formula, symmetry, method, result
Ni3ZnAlGe5, Immm, DFT-PBEsol, magnetic moment 0.00 μ_B/atom
Tl₂VO₃, "P2₁/m, No. 11", r2SCAN+U, bulk modulus B 33 GPa